1. double perovskite TaYBa₂O₆ (Fm3̄m): PBE (remark: without LO-TO splitting) ω_max(Γ) 795 1/cm